| Formula | System | Method | Remark | Result |
|---|---|---|---|---|
| amorphous HfO2 surface with 6.7 nm⁻² OH, modified by OH→Cl replacement at 3.3 nm⁻² | recoil ejection of Hf from the surface, kick along the outward normal to the Hf atom, which has 5 Hf-O and 2 Hf-Cl bonds to the surface and lies 3.39 Å below the highest atom, 1.19 nm² cell at 0 K, one trajectory after a recoil of 15.57 eV, the departing fragment being the kicked atoms with any ligands that hung on them, less any that have broken away | r²SCAN molecular dynamics | may be off, as the trajectory didn't conserve energy well; a learned potential made the glass | height of the departing fragment above its starting position at 166.49 fs 3.51 Å; height of the departing fragment above its starting position at 210.94 fs 4.00 Å; height of the departing fragment above its starting position at 257.84 fs 4.51 Å; height of the departing fragment above its starting position at 309.67 fs 5.01 Å; height of the departing fragment above its starting position at 404.06 fs 5.50 Å; height of the departing fragment above its starting position at 458.55 fs 6.00 Å |
| clean Mo(110) | band of the rock of CH3 bonded to Si (mixed with the rock of CH3 bonded to Mo and Si; the lower in wavenumber of 2 such; one mode per cell) at the reacting site after the step SiMe3(NMe2) → SiMe3* + NMe2*, 1.1 nm² cell | rev-vdW-DF2 | such values missed their lab check in r2SCAN+rVV10; the product may have lower forms | harmonic normal-mode frequency 711 1/cm |
| extra Zn atom at an interstitial site near the amorphous HfO2/amorphous In3GaZn2O8 interface | 0.2 Å into the amorphous HfO2 from interface 2, bonded to 4 O at charge +2 | HISS | one site in one model; shallow levels aren't counted | q for E_VBM ≤ E_F ≤ E_CBM in a-In3GaZn2O8 2 e |
| amorphous InGaO_x (In/Ga = 1/2) | Ga atom (with a share of the trapped electrons; neighbours O at 1.88, 1.88 and 1.89 Å; nearest metal In at 2.61 Å; 3.06 Å from the defect) at interstitial H (charge -1; as a hydroxyl; nearest metals Ga at 2.3 Å, In at 2.5 Å, In at 2.5 Å, In at 2.8 Å and Ga at 3.1 Å) | LAK ΔSCF on r²SCAN geometries | not checked against measurements; a learned potential made the glass; metals trap two of the electrons, and in HSE06 such forms are almost never as stable as charge +1; includes a lasting rearrangement of the glass; without the cell's charged background, about 0.2 eV higher per unit of positive charge | Ga 2p chemical shift in binding energy, referenced to the average of all Ga sites in the defect-free film -0.59 eV |
| reaction of Mo(N(CH3)2)4 with Al(CH3)3 in the gas phase to give Mo(N(CH3)2)3(CH3) and Al(N(CH3)2)(CH3)2 | - | transition-state theory with Eckart tunneling on PW6B95-D3(BJ)//ωB97X-D3(BJ) | not checked against measurements; overstated, as the saddle lies below the reactants | log10 k at 100 °C (high-pressure limit, k in cm³ molecule⁻¹ s⁻¹) -14.6; log10 k at 200 °C (high-pressure limit, k in cm³ molecule⁻¹ s⁻¹) -14.6; log10 k at 300 °C (high-pressure limit, k in cm³ molecule⁻¹ s⁻¹) -14.6; log10 k at 400 °C (high-pressure limit, k in cm³ molecule⁻¹ s⁻¹) -14.5 |
| hexagonal gallium(III) nitride | gallium-site scandium next to a nitrogen interstitial, charge +2, spin 1/2, about Cs symmetry, nucleus: Ga with 4 N at 1.89 to 2.04 Å, 2.04 Å from the atom with the most spin, mean of 2 alike | DD-PBE0 on HSE06 geometries | the isotropic part lacks core polarization | A_iso(⁶⁹Ga) 31.2 MHz; ⁶⁹Ga anisotropic hyperfine parameter b (A∥ = a + 2b) 21.3 MHz |
| fluorinated α-phase Al2O3(0001) with 10.2 F per square nanometre | ligand transfer F* + HI → I* + HF, which hands I to a top Al atom (originally bonded to 2 O and 2 F), 1.37 nm² cell | RPBE//r²SCAN+rVV10 | not checked against measurements; the starting site has a lower form | ΔE_ads before reaction (negative if bound) 0.25 eV; reaction energy at infinite separation of both reactants and products 0.38 eV; reaction energy from the separated reactants to the adsorbed products, before desorption 0.63 eV; product desorption energy -0.25 eV |
| bare Cu(110) | surface Cu atom (bonded to 11 Cu, and to Mo of the adsorbate; 1.1 Å below the adsorbate-free surface's top heavy atom) beside the adsorbed product of the step MoCl5 → MoCl4* + Cl*, coverage 0.93 per nm² | r²SCAN on r²SCAN+rVV10 geometries | the product may have lower forms | ground-state Bader charge of Cu -0.02 e; net Bader charge of the core-ionized copper atom, core-hole charge included 0.51 e |
| Zn diffusion along the (21-31) twin boundary in hcp Ru | - | PBEsol | the same calculation in r2SCAN missed its lab check | E_seg relative to the most stable bulk Ru site (negative = bound) -0.68 eV |
| HF attack on a Si(OH)3-OSi(OH)3 cluster representing SiO2 with Si–O bond rupture in aqueous medium | 1 further explicit water, etchant at 1 mol/L, associative path | r²SCAN-D4/SMD//B3LYP-D4 | this method missed its lab check | free energy of the pre-reaction complex with respect to the isolated reactants at 25 °C 13.4 kJ/mol; relative Gibbs energy of TS1 (Si-F bond forming and H transfer, 25 °C, separated reactants taken as zero) 57.6 kJ/mol; Gibbs energy change from the separated reactants to the first intermediate (adduct) at 25 °C 26.1 kJ/mol; Gibbs free energy of the second transition state (H transfer) relative to the separated reactants at 25 °C 26.6 kJ/mol; relative Gibbs energy of the adduct INT2 (25 °C, separated reactants as zero) 17.8 kJ/mol; Gibbs energy ΔG of transition state 3 (involving 2 hydrogen transfers) at 25 °C referenced to the reactants at infinite separation 49.2 kJ/mol |
| Hf(NH3)F3* dissociation into HfF3* and NH3* on the Hf/N-terminated HfN(100) surface | - | RPBE//rev-vdW-DF2 | this method puts whole depositions too far uphill | surface reaction energy ΔE, each adsorbate in its own cell -0.20 eV |
| regular La-O bond near the a-La2O3/a-SiO2 interface | 0.1 Å into the amorphous SiO2 from interface 1, total charge 0, reaction: La-O + H2O → La-OH + H-O | r²SCAN + harmonic transition-state theory | one path at one site in one model; the bonds that change differ from those named; an end point may not be fully relaxed; only H's modes are counted, with one too many at the saddle; no tunnelling; not checked against measurements | KIE (k_H/k_D) of the forward reaction at 125 °C 1.1; KIE (k_H/k_D) of the forward reaction at 400 °C 1.0; KIE (k_H/k_D) of the reverse reaction at 125 °C 1.0; KIE (k_H/k_D) of the reverse reaction at 400 °C 1.0 |
| SiO2(101) (α-cristobalite, 4.9 single silanols/nm²) | band of the O-H stretch of OH bonded to Al and Hf (one mode per cell) at the reacting site after the step Hf-O-H* + AlMe3 → Hf-O-AlMe2* + CH4 (earlier: HfCl4 binds at O-H and loses Cl as HCl, then H2O replaces the grafted group's Cl with OH, releasing HCl (three times)), 1.6 nm² cell | PBEsol | not checked against measurements; the product may have lower forms; rough, from few k-points | in-plane IR intensity per cell (x + y) 63 km/mol |
| amorphous In-Ga-Zn-O (In:Ga:Zn = 4:1:1) | O atom (neighbours In at 2.17 Å (which has 6 O), In at 2.19 Å (6 O), In at 2.35 Å (6 O), In at 2.40 Å (5 O); 3.86 Å from the defect) at an O vacancy (charge 0; the missing O was bonded to 4 In; nearest metals In at 1.8 Å, In at 2.0 Å, In at 2.4 Å, In at 2.7 Å and In at 3.6 Å) | r²SCAN | such values missed their lab check; a learned potential made the glass; it may ionize in a larger cell | ¹⁷O quadrupole coupling constant (C_Q) 2.19 MHz; quadrupolar asymmetry parameter η_Q 0.80 |
| a bilayer of HfSSe (Se-Hf-S from the bottom) on ZrS2 with its upper layer shifted 5/6 of the cell's long diagonal from AbC CbA stacking | sites lettered from the bottom, anions in capitals, strained to a common lattice, AbC AcB is at 1/3 | r²SCAN+rVV10 | not checked against measurements | total energy minus that of the AbC AcB-stacked structure 40.87 meV per unit cell; vertical separation between the closest atomic planes of neighboring layers 3.426 Å; dipole potential step (upper vacuum relative to lower vacuum) 80.4 mV |
| product complex of the gas-phase ligand exchange Ir(acac)(cod) + SiH3N(CH3)2 → Ir(N(CH3)2)(cod) + SiH3OC(CH3)(CHC(CH3)(O)) | singlet; acac: acetylacetonate, cod: 1,5-cyclooctadiene | PBE0-D3(BJ)//ωB97X-D3(BJ) | not checked against measurements | enthalpy minus the summed enthalpies of the isolated reactants, all at 298 K -52.3 kJ/mol |
| amorphous InGaO_x (In/Ga = 1/1) | O atom (bonded to 3 In and 1 Ga; 3.65 Å from the defect) at an O vacancy with one H 3.2 Å away (charge -1; as H on metal; the missing O was bonded to 1 In and 2 Ga; the metals nearest to the vacant site are In at 1.7 Å, Ga at 1.7 Å, Ga at 2.2 Å, Ga at 2.6 Å and Ga at 3.5 Å) | HSE06 on r²SCAN geometries | such values missed their lab check; a learned potential made the glass; metals trap two of the electrons, and in HSE06 such forms are almost never as stable as charge +1; includes a lasting rearrangement of the glass | ¹⁷O quadrupole coupling constant (C_Q) 2.89 MHz |
| TiO2 in the rutile structure with Ti partially replaced by Be and Sb (1 and 2, respectively, in 16 formula units) | lowest arrangement found, stress-free, space group P1, the ideal rutile cell's axes a ≤ b | r²SCAN+rVV10 | not checked against measurements; the rutile cell is partly reconstructed; the rutile cell can't hold a distortion that may lower it; undoped rutile TiO2 comes out much too soft; includes local shifts around the defects | mean Ti polar displacement along the a axis 0.025 Å; average polar displacement of Ti along b 0.010 Å; average polar displacement of Ti along c 0.016 Å |
| added Ag atom in hydrogenated amorphous silicon carbide with 42% H (SiC:H) | Fermi level at mid-gap | DD-PBE0 on r²SCAN geometries | not checked against measurements; the glass is a bond-switching model; no lower charge was tried | energetically favored charge state -1 e |
| clean W(110) | surface W atom (bonded to 10 W, and to 3 C of the adsorbate; level with the adsorbate-free surface's top heavy atom) beside intact adsorbed ZrCp(NMe2)3, coverage 0.88 per nm² | RPBE ΔSCF on r²SCAN+rVV10 geometries | its lab check passed, but had no case like this; partly dissociated, with a bond stretched by over 18% | W 4f7/2 BE (vs. E_F, one-point calibration to experiment) 31.09 eV; binding energy offset of the tungsten 4f7/2 photoemission peak from the substrate's own peak -0.30 eV |
| freestanding (010)-oriented Hf0.5Zr0.5O2 thin film 6 cation layers thick, cut from the ferroelectric orthorhombic Pca2_1 phase | polar axis c, Hf and Zr in alternate planes, with 4 H2O taken up on each face per 27 Å² cell | r²SCAN on r²SCAN+rVV10 geometries | the same calculation in r2SCAN+rVV10 missed its lab check; the bare film is only metastable | [E(slab + n H2O) − E(bare slab) − n E(H2O)]/n -1.200 eV |
| the transition state of the gas-phase oxidative addition Mo(EtCp)2 + H2O → MoH(EtCp)2(OH) | singlet path | ωB97X-D3(BJ) | - | imaginary frequency magnitude 1329 1/cm; Hirshfeld fragment charge (first reactant) 0.16 e |
| amorphous In-Ga-Zn-O (In:Ga:Zn = 1:4:1) | O atom (neighbours Ga at 1.88 Å (which has 4 O), Ga at 1.95 Å (5 O), Ga at 1.96 Å (4 O); 3.83 Å from the defect) at an O vacancy holding one H (charge +1; as H on metal; the missing O was bonded to 2 Ga and 1 Zn; nearest metals Ga at 1.7 Å, Ga at 2.2 Å, Zn at 2.7 Å, Ga at 2.9 Å and Ga at 3.5 Å) | r²SCAN | such values missed their lab check; a learned potential made the glass | ¹⁷O quadrupole coupling constant (C_Q) 5.32 MHz; quadrupolar asymmetry parameter η_Q 0.39 |
| H/Ge(110) at a coverage of one H on every top-layer Ge atom | etch step (*Ge)(*GeH)2GeH + HCl(g) → (*GeH)2GeHCl + *GeH (HCl breaking the Ge-Ge back bond), 1.36 nm² cell | r²SCAN+rVV10 | - | change in outward dipole moment per cell from the initial surface to the transition state 0.01 e Å; Hirshfeld charge of the reacting Cl in the TS 0.00 e; Hirshfeld charge of the reacting H in the TS 0.03 e; out-of-plane dipole change per cell with the reaction products still adsorbed (relative to the surface before reaction, positive outwards) -0.15 e Å |